{"formula": "In₂Al₂P₃As", "sg": "P3m1", "xc": "r²SCAN", "computed largest spacing between adjacent energy levels near the Fermi level [eV]": 1.805, "computed E_LUMO − E_HOMO [eV]": 1.805}
{"formula": "InGa₄PN₃Sb", "sg": "Cm", "xc": "PET-OMat-S (machine-learned potential)", "average volume per atom [Å^3/atom]": 17.0}